Calculated properties

Q: What does DFT-PBEsol give for the lead tin selenide PbSnSe2 (No. 166)?
A: The volume is 27.4 Å³/atom.

Q: What does DFT-PBE give for CoCuAl2 (Fm-3m)?
A: The volume is 12.4 Å³/atom.